Computed values

compound & space group & method & result & measured \\
\hline
CdP2Si chalcopyrite & - & r2SCAN meta-GGA & calculated density 3.97 g/cm³; energy relative to the most stable decomposition products -114 meV per atom; energy of cohesion 3.42 eV/atom & density 4 g/cm³ (chalcopyrite) \\
GaLa2N3 & C2/c, no. 15 & r2SCAN meta-GGA & κ_lat along the a axis at 300 K from the phonon Boltzmann equation in r2SCAN 2.75 W/(m·K); r2SCAN lattice thermal conductivity κL in the b direction at 300 K from the phonon Boltzmann equation 2.65 W/(m·K); c-axis κ_lat at 300 K from first-principles Boltzmann transport (r²SCAN) 2.81 W/(m·K); Λ50 at 300 K (phonon BTE, r2SCAN) 30.6 nm; average lattice thermal conductivity κL at 300 K without isotope scattering (Boltzmann transport equation, r2SCAN) 2.74 W/(m·K); r2SCAN BTE 4ph share of heat-carrying phonon scattering at T = 300 K 8.9 % & - \\